Calculated properties

| crystal | symmetry | case | theory | remark | bulk elastic modulus [GPa] |
|---|---|---|---|---|---|
| WFeIr2 | P4/mmm | - | MACE-MPA-0 (machine-learned potential) | - | 313 |
| Ni₅Co₄ | I4/mmm | - | EAM (force field) | - | 180 |
| InCu₂AgNi₂ | P3m1 | - | SevenNet-0 (machine-learned potential) | - | 129 |
| Ta3NbW2C3 | P3m1 | P3m1 order with 12% unlike pairs | PET-OMAD-S (machine-learned potential) | - | 249 |
| Sr2Sc2Se5 | Ima2 | - | PET-OMAD-S (machine-learned potential) | - | 45 |
| PdCs₂F₃I | Amm2 | - | PET-MAD-S 1.6 (machine-learned potential) | - | 23 |
| CuCo₂La₄ | R3̄m | - | MACE-MPA-0 (machine-learned potential) | - | 51 |
| Rh₂Nb | Fd3̄m | - | r2SCAN | - | 254 |
| PbSr₃H₂ | Cmcm | - | HISS | - | 29 |
| AgCdAsS4 | I-4 | - | PET-OMat-S+D3(BJ) (machine-learned potential) | - | 28 |
| Sc₃ZnAsTe₄ | P1 | - | PET-OMAD-S (machine-learned potential) | - | 24 |
| ZnAu₂PdY₄ | R3̄m | - | HSE06 | - | 82 |
| Al₃In₄P₆Sb | R3m | - | PBEsol | - | 69 |
| MoTa₂Ti | P4/mmm | - | PET-OMat-S (machine-learned potential) | - | 166 |
| W2Ru5Pt | Amm2 | - | PBEsol | - | 340 |
| AlGa₄BP₆ | P3m1 | - | r2SCAN | - | 94 |
| Mn2FeCo4Ni5 | Pmm2 | - | MACE-MPA-0 (machine-learned potential) | - | 179 |
| AlIn₅P₄Sb₂ | P3m1 | - | r2SCAN | - | 59 |
| RhVCoSe₄ | Cm | - | PET-OMat-S (machine-learned potential) | - | 81 |
| Al₂ZnPt₂ | P3̄m1 | under 8 GPa | HSEsol | - | 204 |
| AuLiSe | Cmcm | - | PET-MAD-S 1.6 (machine-learned potential) | - | 25 |
| CeNF | R3̄m | - | HSE06 | - | 131 |
| cubic antiperovskite Ca₃GeO | Pm3̄m | - | r2SCAN | - | 65 |
| TiFeIr6 | P-6m2 | - | PBEsol | not the ground state | 313 |